Simulation summary

ZnMgGeO4 (Imma), neutral Mg vacancy, 28-atom cell
functional: DFT-PBEsol
computed maximum bandgap in the neighbourhood of the Fermi energy: 2.054 eV
computed E_LUMO − E_HOMO: 0.000 eV

MgMnMo2N4 (P-3m1), (11-20) surface, 7.1 Å film
functional: DFT-r2SCAN
magnetic moment: 0.34 μB per atom